Calculated properties

WLa2BaO7 (space group P21/c)
functional: r²SCAN
barium electric field gradient (V_zz): 9.58 ×10²¹ V/m²
Ba-site field-gradient asymmetry parameter: 0.76
magnitude of C_Q(Ba): 54.7 MHz
highest ν_NQR(Ba): 29.8 MHz
tungsten electric field gradient (V_zz): -6.73 ×10²¹ V/m²
W-site field-gradient asymmetry parameter: 0.38

Ti8CaSr7O24 (space group Pm-3m)
functional: r²SCAN
calcium electric field gradient (V_zz): 0.00 ×10²¹ V/m²
titanium electric field gradient (V_zz): -0.137 ×10²¹ V/m²
Ti-site field-gradient asymmetry parameter: 0.00
magnitude of C_Q(Ti): 0.815 MHz
highest ν_NQR(Ti): 0.175 MHz

Au2Cs6I3Cl (space group C2/m)
functional: r2SCAN+rVV10
chlorine electric field gradient (V_zz): -0.27 ×10²¹ V/m²
Cl-site field-gradient asymmetry parameter: 0.26
magnitude of C_Q(Cl): 0.535 MHz
highest ν_NQR(Cl): 0.271 MHz

Y6MgAg5 (space group Immm)
functional: r²SCAN
magnesium electric field gradient (V_zz): -0.31 ×10²¹ V/m²
Mg-site field-gradient asymmetry parameter: 0.33
magnitude of C_Q(Mg): 1.50 MHz
highest ν_NQR(Mg): 0.441 MHz

SrRaCl4 (space group P4/mmm)
functional: r2SCAN+rVV10
radium electric field gradient (V_zz): -7.82 ×10²¹ V/m²
Ra-site field-gradient asymmetry parameter: 0.00
strontium electric field gradient (V_zz): 1.00 ×10²¹ V/m²
Sr-site field-gradient asymmetry parameter: 0.00
magnitude of C_Q(Sr): 7.41 MHz
highest ν_NQR(Sr): 1.23 MHz

ScTl2NaI6 (space group R3)
functional: r2SCAN+rVV10
sodium electric field gradient (V_zz): 0.145 ×10²¹ V/m²
Na-site field-gradient asymmetry parameter: 0.00
magnitude of C_Q(Na): 0.364 MHz
highest ν_NQR(Na): 0.182 MHz
scandium electric field gradient (V_zz): 0.169 ×10²¹ V/m²
Sc-site field-gradient asymmetry parameter: 0.00

ZrC5H5Br3 (space group P-1)
functional: r2SCAN+rVV10
zirconium electric field gradient (V_zz): -2.03 ×10²¹ V/m²
Zr-site field-gradient asymmetry parameter: 0.35
magnitude of C_Q(Zr): 8.65 MHz
highest ν_NQR(Zr): 2.54 MHz

Mo5Ta (space group Cmmm)
functional: r²SCAN
tantalum electric field gradient (V_zz): -2.04 ×10²¹ V/m²
Ta-site field-gradient asymmetry parameter: 0.14
magnitude of C_Q(Ta): 156 MHz
highest ν_NQR(Ta): 33.4 MHz

Rb5CsCl6 (space group C2/m)
functional: r2SCAN+rVV10
cesium electric field gradient (V_zz): 0.44 ×10²¹ V/m²
Cs-site field-gradient asymmetry parameter: 0.24
magnitude of C_Q(Cs): 0.036 MHz
highest ν_NQR(Cs): 0.008 MHz

MnTi2S6 (space group P-3m1)
functional: r2SCAN+rVV10
manganese electric field gradient (V_zz): 0.39 ×10²¹ V/m²
Mn-site field-gradient asymmetry parameter: 0.00
magnitude of C_Q(Mn): 3.14 MHz
highest ν_NQR(Mn): 0.943 MHz
titanium electric field gradient (V_zz): -1.85 ×10²¹ V/m²
Ti-site field-gradient asymmetry parameter: 0.00

Rh2Ba2Si (space group C2/c)
functional: r²SCAN
barium electric field gradient (V_zz): -15.6 ×10²¹ V/m²
Ba-site field-gradient asymmetry parameter: 0.66
magnitude of C_Q(Ba): 89.2 MHz
highest ν_NQR(Ba): 47.7 MHz
rhodium electric field gradient (V_zz): 7.20 ×10²¹ V/m²
Rh-site field-gradient asymmetry parameter: 0.81

MgCsSbS3 (space group P21/m)
functional: r2SCAN+rVV10
cesium electric field gradient (V_zz): -7.94 ×10²¹ V/m²
Cs-site field-gradient asymmetry parameter: 0.39
magnitude of C_Q(Cs): 0.659 MHz
highest ν_NQR(Cs): 0.139 MHz
antimony electric field gradient (V_zz): -21.8 ×10²¹ V/m²
Sb-site field-gradient asymmetry parameter: 0.05

Fe3MnTe4 (space group Cm)
functional: r²SCAN
manganese electric field gradient (V_zz): 2.07 ×10²¹ V/m²
Mn-site field-gradient asymmetry parameter: 0.23
magnitude of C_Q(Mn): 16.5 MHz
highest ν_NQR(Mn): 4.90 MHz

NiCo (space group R-3m)
functional: r²SCAN
cobalt electric field gradient (V_zz): 2.94 ×10²¹ V/m²
Co-site field-gradient asymmetry parameter: 0.00
magnitude of C_Q(Co): 29.9 MHz
highest ν_NQR(Co): 6.41 MHz
nickel electric field gradient (V_zz): -0.06 ×10²¹ V/m²
Ni-site field-gradient asymmetry parameter: 0.00

Ba2ThPuS6 (space group P21/c)
functional: r2SCAN+rVV10
barium electric field gradient (V_zz): -4.95 ×10²¹ V/m²
Ba-site field-gradient asymmetry parameter: 0.07
magnitude of C_Q(Ba): 28.2 MHz
highest ν_NQR(Ba): 14.1 MHz
thorium electric field gradient (V_zz): -4.20 ×10²¹ V/m²
Th-site field-gradient asymmetry parameter: 0.61

ReGa4 (space group Im-3m)
functional: r²SCAN
rhenium electric field gradient (V_zz): 0.00 ×10²¹ V/m²
gallium electric field gradient (V_zz): -19.5 ×10²¹ V/m²
Ga-site field-gradient asymmetry parameter: 0.00
magnitude of C_Q(Ga): 80.7 MHz
highest ν_NQR(Ga): 40.4 MHz